Simulation summary

| Formula | Symmetry | Theory | Bulk modulus [GPa] |
|---|---|---|---|
| HfMo2O8 | P213 | DFT-r2SCAN | 90 |